First-principles data

In<sub>3</sub>Se<sub>4</sub> (R-3m, no. 166) (wavelength: 633, thickness: 10) was studied in r2SCAN meta-GGA, where its least plasma energy over polarisations equals 1.32 eV, its ratio of the second-greatest to the greatest of the three principal plasma energies equals 1, its reflectance at 633 nm equals 28 %, its plasmonic quality −ε1/ε2 at 633 nm equals 0.00, its lightness L* equals 63 and its redness a* equals -4. PdCrF6 (P-1) was studied in r2SCAN+U, where its density equals 4.72 g/cm³ and its energy above competing phases equals 42 meV/atom. La<sub>4</sub>Sr<sub>3</sub>O<sub>9</sub> (Cc, no. 9) was studied in HSE06 hybrid DFT, where its theoretical band gap equals 5.34 eV. LiDy2Si2 (P4/mbm) was studied in GGA-PBEsol, where its density equals 6.25 g/cm³ and its states at Fermi level equals 0.57 per eV per atom. IrBO<sub>3</sub> (R-3c, no. 167) (temperature: 300) was studied in Boltzmann equation in the hybrid HSE06, where its mean lattice thermal conductivity in HSE06 at 300 K equals 84.5 W/(m K), its lattice thermal conductivity in its worst direction at 300 K by the Boltzmann equation in HSE06 equals 77.71 W/(m K), its ratio of the best direction's lattice thermal conductivity to the worst's at 300 K by the Boltzmann equation in HSE06 equals 1.13, its mean width of the phonons, as a share of their frequency, at 300 K by the Boltzmann equation in HSE06 equals 0.48 % and its share of the lattice thermal conductivity that is tunnelling between modes at 300 K by the Boltzmann equation in HSE06 equals 0.35 %. Ni2SiO4 (Pnma) was studied in r2SCAN+U, where its shear modulus equals 81 GPa and its Young's modulus equals 208 GPa. Experiment gives Ni2SiO4 (Pnma) a shear modulus of 80 GPa (olivine, single crystal, 298 K, isotropic average). Within HSE06 hybrid DFT, rock-salt GeS (Fm-3m, no. 225) is found to have a net magnetic moment of 0.00 μB/atom. AgBe2AlTe4 (I-42m) was studied in HSE06 hybrid DFT, where its net magnetic moment equals 0.00 μB/atom. Within r2SCAN meta-GGA, BAs3O6 (P21) is found to have a shear modulus of 9 GPa and a Young's modulus of 21 GPa. Within r2SCAN+rVV10, PdBaF<sub>4</sub> (P4/mbm, no. 127) is found to have a theoretical band gap of 1.77 eV. Within r2SCAN meta-GGA, V3BeN (Cmcm) is found to have a density of 5.60 g/cm³, an energy above competing phases of -12 meV/atom, a cohesive energy of 5.27 eV/atom and a states at Fermi level of 0.47 per eV per atom. InZn<sub>2</sub>AsSe<sub>2</sub> (Imm2, no. 44) was studied in r2SCAN+rVV10, where its net magnetic moment equals 0.00 μB/atom. TiAlYO<sub>5</sub> (C2/c, no. 15) was studied in at 0 K, the Pockels tensor, where its largest clamped Pockels coefficient r equals 0.00 pm/V, its largest clamped n³r over the permittivity along the field equals 0.00 pm/V and its clamped n³r in the best direction equals 0.0 pm/V. gamma-AgI was studied in r2SCAN+rVV10, where its density equals 5.63 g/cm³, its energy above competing phases equals 22 meV/atom and its cohesive energy equals 2.56 eV/atom. When it is measured, the density is 5.69 g/cm³ (miersite, cubic, 298 K, X-ray cell volume). When AgI (phase not stated) is measured, the cohesive energy is 108.5 kcal/mol (298 K). Within r2SCAN meta-GGA, Zn<sub>3</sub>Ag<sub>6</sub>Cu<sub>2</sub>Si<sub>2</sub> (Pmma, no. 51) is found to have a bulk modulus of 105 GPa. the RhTi<sub>5</sub>Sb<sub>3</sub> (10-10) surface (P6<sub>3</sub>/mcm, no. 193) was studied in GGA-PBEsol, where its work function equals 4.24 eV.